Calculated properties

We ran CCSD(T)//ωB97X-D3(BJ) on the gas-phase dissociation SnCl3(NMe2) → SnCl2(NMe2) + Cl (remark: not checked against measurements) and found that its ΔE_diss(0 K) is 3.36 eV.

We ran DFT-PBEsol on Sc at the Σ11 (332)[1-10] symmetric tilt grain boundary in bcc Mo (one solute atom per 0.93 nm²) (remark: the same calculation in r2SCAN missed its lab check) and found that its E_seg,min (from a bulk Mo substitutional site, negative if bound) is -0.48 eV.

We ran HSE06 on r²SCAN geometries on an O atom (bonded to 1 In and 3 Zn; 3.12 Å from the defect) at an O vacancy with one H 3.4 Å away (charge -1; as H on metal; the missing O was bonded to 1 Ga and 2 Zn; the metals nearest to the vacant site are Zn at 1.6 Å, Zn at 1.7 Å, Zn at 2.1 Å, Zn at 2.2 Å and Zn at 3.3 Å) in a-InGaZnO (In:Ga:Zn = 1:1:4) (remark: such values missed their lab check; a learned potential made the glass; it may ionize in a larger cell; metals trap two of the electrons, and in HSE06 such forms are almost never as stable as charge +1; includes a lasting rearrangement of the glass) and found that its oxygen-17 quadrupolar coupling C_Q is -2.79 MHz.

We ran DFT-HSE06 on the complex formed by aluminum at a substitutional site and nitrogen at a substitutional site in Ge (at the measured lattice, charge -1, spin 1/2, about Cs symmetry, nucleus: Ge with 4 Ge at 2.45 Å, 4.05 Å from the atom with the most spin, mean of 2 alike) (remark: this charge is never the stable one; the isotropic part lacks core polarization) and found that its ⁷³Ge Fermi contact hyperfine interaction is -15.2 MHz and its b(⁷³Ge) (hyperfine tensor with A∥ = a + 2b) is -1.91 MHz.

We ran r²SCAN+rVV10 on the reaction O-Ta(NMe2)4* → O-Ta(NMe2)2(NMeCH2)* + HNMe2 (hydrogen transfer between ligands; following O-H* + Ta(NMe2)5 → O-Ta(NMe2)4* + HNMe2; the grafted Ta is bonded to one O of the surface) on (101) surface of α-cristobalite SiO2 with 4.9 Q³ silanols per nm² (cell area 1.63 nm²) and found that its highest occupied level of the slab relative to the vacuum level before the reaction is -5.08 eV, its E_LUMO − E_vac of the slab before reaction is -1.26 eV and its Δμ_z per cell at the TS relative to the surface before reaction (z along the outward normal) is -0.16 e Å.

When the reaction SiHCl2* → SiCl2* + H* (decomposition of an adsorbed fragment; the group's H moves to a surface Si atom that is three or more bonds from its site, and its Si atom bonds to a surface Si atom that is bonded to its site) at neighbouring atoms of two dimers in one row (Si-SiHCl2 and Si-H) on otherwise clean Si(001)-2×1 (2.36 nm² cell) is calculated with rev-vdW-DF2//r²SCAN+rVV10 (remark: not checked against measurements; the reference surface isn't in its lowest form; the reference surface relaxed to a lower form), the reaction energy, E(products) − E(reactants) is -0.75 eV and the reaction energy for forming the product at the most favorable site found is -0.73 eV.

When Hf on Ge's site next to P on Ge's site in α-quartz GeO2 (P3121) (charge 0, spin 1/2, about C1 symmetry, nucleus: P with 4 O at 1.53 to 1.56 Å, part of the defect, 3.55 Å from the atom with the most spin) is calculated with r²SCAN on HSE06 geometries (remark: this charge is never the stable one; the isotropic part lacks core polarization), the isotropic component of the phosphorus-31 hyperfine tensor is -4.84 MHz and the axial hyperfine parameter b of phosphorus-31 (with A∥ = a + 2b) is 1.54 MHz.

When Hf in place of one Ni atom in the top plane of the ferromagnetic Ni(100) surface is calculated with rev-vdW-DF2 (remark: this method missed its lab check on pure metals), the E_sub (Hf from Hf(s), Ni to FM Ni(s)) is -1.88 eV and the segregation energy E_seg with respect to the same type of site at a depth of 5.2 Å (negative if this site is favoured) is -0.60 eV.

We ran DFT-HSE06 on the complex formed by fluorine replacing oxygen and germanium replacing yttrium in cubic Y2O3 (most favourable atomic arrangement for each defect charge) (remark: the supercell may bias an open shell's anisotropy; not checked against measurements) and found that its lowest eigenvalue of the elastic dipole tensor in charge state -1, with the Fermi level at the VBM (positive for lattice expansion) is 3.2 eV, its middle principal elastic dipole moment at charge -1, Fermi level at VBM (sign convention: positive expands the crystal) is 8.7 eV and its highest elastic dipole principal value for the defect with charge -1, Fermi level at the top of the valence band (expansion positive) is 10.2 eV.

We ran harmonic transition-state theory on r²SCAN+rVV10//rev-vdW-DF2 on the reaction CHCHCCHCHCHO* + O* → CHCHCCHCHCO* + OH* on Rh(100) (remark: the same calculation in rev-vdW-DF2 missed its lab check on barriers) and found that its log10 of the site-normalized forward rate constant in s⁻¹ at unit coverages, 200 °C is -0.1, its log10 of the site-normalized forward rate constant in s⁻¹ at unit coverages, 300 °C is 2.2, its log10 of the site-normalized forward rate constant in s⁻¹ at unit coverages, 400 °C is 3.8 and its log10 k_b (s⁻¹ per site, unit coverages) at 300 °C is -1.2.

We ran DFT-r2SCAN on an O vacancy holding one H in amorphous In-Al oxide (In:Al = 2:1) (charge +1, with H bonded to In at 1.83 Å, In at 2.09 Å, and 2.67 Å from the nearest O) (remark: a learned potential made the glass; this method's wavenumbers just missed their lab check) and found that its highest hydrogen mode frequency, harmonic is 1496 cm⁻¹ and its q_Bader(H) is -0.47 e.

We ran r²SCAN+rVV10//rev-vdW-DF2 on the dissociation of adsorbed CH3CH into adsorbed CH3C and H on the Si/Ti-terminated Ti5Si3(0001) surface (remark: not checked against measurements; run without spin, with rev-vdW-DF2's change with spin added; the program warned about an electronic state) and found that its Δ_rE for separately adsorbed species is -1.15 eV.

We ran HSE06 ΔSCF on r²SCAN+rVV10 geometries on a Ge atom (in GeH3; bonded to 3 H, and to O of the surface) of reacted GeH4 (split into GeH3 (on O) and H (on Hf)) on bare monoclinic HfO2(001) (coverage 0.95 per nm²) (remark: not checked against measurements; the surface is metastable, as it has a lower form; a 3p hole stands in for the 3d one; other products may be lower) and found that its ΔBE(Ge 3d5/2) vs. gas-phase GeH4 (reference Ge bonded to 4 H) is -0.18 eV.

When Re_3/TiO2(110) (rutile, clean surface) (most stable structure located, not reacted with the substrate) is calculated with rev-vdW-DF2 (remark: the same calculation in r2SCAN+rVV10 missed its lab check; depends on the slab's thickness), the E/atom above the bulk metal is 3.10 eV and the average binding energy per atom of the supported cluster, free-atom reference (positive = bound) is 4.99 eV.

We ran ωB97M-V/C-PCM//B3LYP-D4 on the aqueous cleavage of the Si-C bond of SiF3-CH2OH (a cluster model of a low-k film, as made or after a plasma) by acid hydrolysis with H3O⁺ (3 additional explicit H₂O, etchant at 1 mol L⁻¹, associative reaction path) (remark: this method missed its lab check; probably too high, as the hydronium must stay beside the bond) and found that its Gibbs free energy barrier at 25 °C (largest rise from the reactants or any preceding minimum) is 184.7 kJ mol⁻¹ and its log10 of the per-bond transition state theory rate in s⁻¹ at 25 °C in 1 M etchant is -19.6.

We ran r²SCAN-D4/SMD//B3LYP-D4 on Si-Si bond cleavage in SiH(SiH3)2-SiH3 (a cluster model of silicon) by F⁻ in aqueous solution (3 additional explicit H₂O, etchant at 1 mol L⁻¹, associative reaction path) (remark: this method missed its lab check) and found that its Gibbs free energy barrier at 25 °C (largest rise from the reactants or any preceding minimum) is 115.2 kJ mol⁻¹ and its log10 of the per-bond transition state theory rate in s⁻¹ at 25 °C in 1 M etchant is -7.4.